{"formula": "Pd3Tl2Se2", "sg": "R-3m, no. 166", "xc": "PBEsol, quasi-harmonic to first order", "orientationally averaged linear TEC α at room temperature (GGA-PBEsol) [ppm/K]": 20.2, "average Grüneisen parameter at room temperature (PBEsol)": 1.94}
{"formula": "Rh3InN", "sg": "Pm-3m, no. 221", "xc": "DFT (PBEsol)", "crystallographic density Dx [g/cm3]": 10.83, "N(EF) [per eV per atom]": 1.10}
{"formula": "Cs4BaSb2", "sg": "R3m, no. 160", "xc": "hybrid DFT (HSE06)", "calculated VBM–CBM gap [eV]": 1.15}
{"formula": "Li2MgPt", "sg": "F-43m, no. 216", "xc": "DFT (r2SCAN)", "mean atomic volume [A^3/atom]": 15.2}
{"formula": "CsLaTe2", "sg": "R-3m, no. 166", "xc": "DD-RSH-CAM with spin-orbit coupling", "calculated VBM–CBM gap [eV]": 2.30}
{"formula": "Bi2SCl", "sg": "R-3m", "xc": "r²SCAN+rVV10", "ΔEf [eV atom⁻¹]": -0.56}
{"formula": "BaSbSe2I", "sg": "P212121", "xc": "r²SCAN+rVV10", "crystallographic density Dx [g/cm3]": 5.28, "signed distance to the hull of all other phases (positive above) [meV atom⁻¹]": 61, "E_coh per atom [eV atom⁻¹]": 3.60}
{"formula": "K2Au", "sg": "Fm-3m", "xc": "DFT (PBE)", "ΔEf [eV atom⁻¹]": -0.19}